{"formula": "MgLa3Y2", "sg": "P4/mmm", "case": "+1.5% uniaxial strain along [110], other dimensions held", "xc": "GGA-PBEsol", "lowest optical phonon frequency at Γ (imaginary shown as negative) [1/cm]": 50.22}
{"formula": "ZnMoO4", "sg": "P2/c", "case": "+3% uniaxial strain along [001], other dimensions held", "xc": "GGA-PBEsol", "lowest optical phonon frequency at Γ (imaginary shown as negative) [1/cm]": 74.38}
{"formula": "antiperovskite Co3InN", "xc": "GGA-PBEsol", "lowest optical phonon frequency at Γ (imaginary shown as negative) [1/cm]": 162.8}
{"formula": "AsOF", "sg": "P-1", "xc": "SevenNet-l3i5+D3(BJ) (machine-learned potential)", "lowest optical phonon frequency at Γ (imaginary shown as negative) [1/cm]": 83.47}
{"formula": "Hg2SeTe", "sg": "I-42d", "xc": "GGA-PBEsol", "lowest optical phonon frequency at Γ (imaginary shown as negative) [1/cm]": 18.99}
{"formula": "ScRhNiZn", "sg": "F-43m", "xc": "HSE", "lowest optical phonon frequency at Γ (imaginary shown as negative) [1/cm]": 164.7}
{"formula": "Si6CSn2Ge3", "sg": "C2", "case": "-1.6% biaxial strain in the (001) plane", "xc": "r²SCAN", "lowest optical phonon frequency at Γ (imaginary shown as negative) [1/cm]": 78.81}
{"formula": "ZrWSe3Te", "sg": "P3m1", "case": "at 4 GPa", "xc": "r2SCAN+rVV10", "lowest optical phonon frequency at Γ (imaginary shown as negative) [1/cm]": 27.57}
{"formula": "Ca2MgPAs", "sg": "Cmc21", "case": "+1.6% biaxial strain in the (010) plane", "xc": "GGA-PBEsol", "lowest optical phonon frequency at Γ (imaginary shown as negative) [1/cm]": 92.34, "mean clamped-ion dielectric constant": 8.755, "long-wavelength index of refraction (isotropic average)": 2.959}
{"formula": "MgHgTe2", "sg": "C2/m", "xc": "GGA-PBEsol", "lowest optical phonon frequency at Γ (imaginary shown as negative) [1/cm]": -34.32}
{"formula": "In2GaAl2P5", "sg": "I-4m2", "case": "+1.5% shear strain between [110] and [001]", "xc": "r²SCAN", "lowest optical phonon frequency at Γ (imaginary shown as negative) [1/cm]": 61.67, "mean clamped-ion dielectric constant": 8.592, "long-wavelength index of refraction (isotropic average)": 2.931}
{"formula": "ZnTiF6", "sg": "Fm-3m", "case": "+3% biaxial strain in the (001) plane, other dimensions held", "xc": "GGA-PBEsol", "lowest optical phonon frequency at Γ (imaginary shown as negative) [1/cm]": 64.87, "mean clamped-ion dielectric constant": 2.476, "long-wavelength index of refraction (isotropic average)": 1.574, "birefringence Δn (ne − no)": -0.004}
{"formula": "SeO2", "sg": "P42/mbc", "xc": "CHGNet 0.3.0+D3(BJ) (machine-learned potential)", "lowest optical phonon frequency at Γ (imaginary shown as negative) [1/cm]": -75.38}
{"formula": "C6Br4O6Ru2", "sg": "C2/m", "case": "at 0.5 GPa", "xc": "rVV10", "lowest optical phonon frequency at Γ (imaginary shown as negative) [1/cm]": 31.26}
{"formula": "MgGdPtGe2", "sg": "I-4m2", "xc": "SevenNet-l3i5 (machine-learned potential)", "lowest optical phonon frequency at Γ (imaginary shown as negative) [1/cm]": 51.69}
{"formula": "InGa3PSb3", "sg": "Amm2", "xc": "r²SCAN", "lowest optical phonon frequency at Γ (imaginary shown as negative) [1/cm]": 31.18, "directionally averaged lattice thermal conductivity κL at 300 K [W m⁻¹ K⁻¹]": 8.771, "lattice thermal conductivity (κxx + κyy + κzz)/3 at 300 K with one isotope per element [W m⁻¹ K⁻¹]": 8.863}